formula	symmetry	method	calculated band gap [eV]
Ag1 Ni1 Zn5	P4/mmm	HSE	0.00
As3 B1 Ga1 In1	Cm	GGA-PBEsol	0.16